Computed values

Task: estimate the DFT-PBEsol result for the band of the O-H stretch of hydrogen-bonded OH bonded to Si (the highest in wavenumber of 3 such; one mode per cell) at the reacting site after the step O-H* + SiMe3(OEt) → O-SiMe2(OEt)* + CH4 on a-SiO2 (4.1 OH/nm²) (computational cell 1.5 nm² in area) (remark: not checked against measurements; one small patch, and a learned potential made the glass; the product may have lower forms).
Answer: infrared intensity (per cell, field normal to the surface) 10 km/mol